{"compound": "amorphous Al₂O₃/amorphous InGaZn₄O₇ heterostructure", "system": "Al atom (bonded to 4 O at 1.74 to 1.89 Å; 2.6 Å from the defect's centre; 2.2 Å into the amorphous Al2O3 from the interface) at interstitial O (charge 0; 1.4 Å into the amorphous Al2O3 from the interface) in a stack", "method": "r²SCAN ΔSCF on HSE06 geometries", "remark": "atoms' shifts narrowly missed their lab check; one small model of the interface; includes a wider rearrangement of the stack; atoms move off their sites; the frozen core made Al's shifts 12% off in test molecules", "Al 2p chemical shift relative to the same atom in the absence of the defect [eV]": -0.01}
{"compound": "a shorted capacitor of polar (Pca21) HfO2 (001) between Hf-ended HfN(111) electrodes", "system": "8 cation planes thick, rock-salt HfN strained to fit the film, abrupt single-domain model, polarization counted from cubic fluorite", "method": "r²SCAN+rVV10", "remark": "not checked against measurements", "bulk ⟨Δz⟩ (mean out-of-plane polar cation–anion offset) [Å]": 0.29}
{"compound": "La-for-Ta substitution in amorphous TaC", "system": "averaged over the different sites", "method": "r2SCAN meta-GGA", "remark": "not checked against measurements; a learned potential made the glass; only 1 site gave a value; sites were chosen for an easy hop of the host's atom", "energy barrier for hopping into an adjacent Ta vacancy [eV]": 0.64, "ΔQ relative to Ta self-diffusion (ΔEm − Eb, vacancy mechanism, Eb > 0 for attraction) [eV]": -2.56}
{"compound": "a-In₂O₃", "system": "In atom (bonded to 5 O at 2.03 to 2.37 Å), defect-free quenched configuration #6", "method": "r2SCAN meta-GGA", "remark": "such values missed their lab check, which had only other elements; a learned potential made the glass", "¹¹⁵In NMR quadrupolar coupling parameter C_Q [MHz]": -347, "electric field gradient asymmetry parameter": 0.67}
{"compound": "post-reaction complex for the gas-phase ligand metathesis SnCl₂ + GeH₄ → SnHCl + GeH₃Cl", "system": "total electron spin 0", "method": "r²SCAN-D4//ωB97X-D3(BJ)", "remark": "not checked against measurements", "enthalpy change from the free reactants at 298 K [kJ mol⁻¹]": 48.2}
{"compound": "fluorine-modified reconstructed m-HfO₂(001), with O replaced by 2 F (2.8 per 100 Å²)", "system": "recoil ejection of Hf from the surface, kick along the outward normal to Hf, 4 Hf-O and 2 Hf-F bonds to the surface, 1.21 Å below the highest atom, 1.06 nm² cell at 0 K", "method": "r2SCAN meta-GGA", "remark": "not checked against measurements", "neutral Hf removal energy at frozen geometry [eV]": 25.53}
{"compound": "otherwise H-covered Si(001)-2×1", "system": "band of the Ge-Si stretch of SiH2 bonded to Cl and Ge (one mode per cell) at the reacting site after the step SiH2Cl2(g) → SiH2Cl* + Cl* (at neighbouring atoms of two dimers in one row (bare Ge and bare Ge)), 2.4 nm² cell", "method": "r²SCAN+rVV10", "remark": "not checked against measurements; the product may have lower forms", "per-cell infrared absorption intensity for light polarized normal to the surface [km/mol]": 0.1}
{"compound": "Si2CN4", "space_group": "Aea2", "system": "Na on Si's site", "method": "DD-RSH-CAM", "charge-state transition level (3−/2−) referenced to the VBM [eV]": 3.62, "charge-state transition level (3−/2−) under the CBM [eV]": 3.84}